First-principles data

We ran r2SCAN+rVV10 on NbPd3Te3 (Pmmn) and found that its crystal density is 8.53 g/cm³, its E_hull (compound itself excluded from the hull) is 102 meV per atom, its cohesive energy Ec is 4.31 eV per atom and its electronic density of states at the Fermi level N(EF) is 0.49 per eV per atom. When NiGe2O5 (P1) is calculated with r2SCAN+U, the largest atom-resolved magnetic moment is 1.69 μ_B, the saturation magnetization is 0.00 T and the magnetic energy difference ΔE = E_other − EFM (lowest-energy other order) is -3 meV per magnetic atom. We ran r2SCAN+U+rVV10 on MnInO(AsO4) (C2/c) and found that its atomic volume is 13.0 Å^3/atom. When (ClO2)Sc4Ge4OF27 (P1) is calculated with r2SCAN+rVV10, the atomic volume is 14.3 Å^3/atom. When MgTiO2 (C2) is calculated with r2SCAN+U, the crystal density is 4.30 g/cm³ and the E_hull (compound itself excluded from the hull) is 112 meV per atom. When TiMn (Pm-3m) (double counting: fixed, bands: pbesol, kelvin: 600) is calculated with PBEsol+DMFT at 600 K with a fixed double counting, paramagnetic, the paramagnetic DMFT band gap is 0.0 eV, the effective mass enhancement from dynamical mean-field theory is 1.55, the linear specific-heat coefficient γ (DMFT, per f.u.) is 10.9 mJ/(mol K²), the largest PM-state long-lived site magnetic moment along one axis calculated with DMFT is 0.64 μ_B and the largest equal-time local moment ⟨m_z²⟩^(1/2) from dynamical mean-field theory (DMFT) is 2.07 μ_B. When Zn2GeN2 (Pm) is calculated with r2SCAN meta-GGA, the net magnetization is 0.00 μB/atom. We ran r2SCAN+rVV10 on BiAuHfTe4 (Cc) and found that its heat of formation is -0.46 eV per atom. We ran r2SCAN meta-GGA on ordered Cs0.5Rb0.5PaTe3 (Fm-3m) and found that its atomic volume is 41.8 Å^3/atom. We ran r2SCAN meta-GGA on Eu3Dy2Si3 (P4/mbm) and found that its crystal density is 6.65 g/cm³, its E_hull (compound itself excluded from the hull) is 33 meV per atom and its electronic density of states at the Fermi level N(EF) is 0.54 per eV per atom. We ran r2SCAN+U on MnTi2O4 (P41) and found that its crystal density is 4.39 g/cm³ and its E_hull (compound itself excluded from the hull) is -3 meV per atom. As measured, MnTi2O4 (spinel, Fd-3m) has a density of 4.37 g/cm³ (pycnometry). When Ru8Si7As (Pm-3m) is calculated with r2SCAN meta-GGA, the crystal density is 8.89 g/cm³, the E_hull (compound itself excluded from the hull) is 83 meV per atom, the cohesive energy Ec is 5.91 eV per atom and the electronic density of states at the Fermi level N(EF) is 0.15 per eV per atom. When CaIr2O5 (P2/m) is calculated with r2SCAN meta-GGA, the crystal density is 9.17 g/cm³, the E_hull (compound itself excluded from the hull) is 45 meV per atom, the cohesive energy Ec is 5.32 eV per atom and the electronic density of states at the Fermi level N(EF) is 0.39 per eV per atom. When ordered Zr2.5Ti0.5N (Cmcm) is calculated with r2SCAN meta-GGA, the heat of formation is -1.03 eV per atom. We ran r2SCAN meta-GGA on CaSiO2 (P21/m) and found that its net magnetization is 0.00 μB/atom. We ran r2SCAN meta-GGA on BaMnTaN3 (I4mm) and found that its largest atom-resolved magnetic moment is 2.31 μ_B, its saturation magnetization is 0.00 T and its magnetic energy difference ΔE = E_other − EFM (lowest-energy other order) is -167 meV per magnetic atom.